Simulation summary

AuCoBa2N (space group P4/mmm, no. 123), pressurized to 4.5 GPa
functional: r2SCAN
average volume per atom: 22.0 Å³ per atom

SnCd (space group Pm-3m, no. 221)
functional: PET-MAD-S 1.6 (machine-learned potential)
average volume per atom: 24.6 Å³ per atom

YBr2Cl (space group P1, no. 1)
functional: r2SCAN+D3(BJ)
average volume per atom: 33.4 Å³ per atom

RhMnSrP2 (space group I-4m2, no. 119)
functional: r2SCAN
average volume per atom: 17.7 Å³ per atom

Mn2ZrO6 (space group P-31m, no. 162), pressurized to 7.5 GPa
functional: r2SCAN
remark: not the ground state
average volume per atom: 10.0 Å³ per atom

ReW2Ta2 (space group I4mm, no. 107)
functional: PBEsol
average volume per atom: 16.1 Å³ per atom

Ga4BAs5 (space group I-4m2)
functional: r2SCAN
average volume per atom: 20.8 Å³ per atom

ZnPb2SeS2 (space group C2/c, no. 15)
functional: vdW-DF-cx
average volume per atom: 23.8 Å³ per atom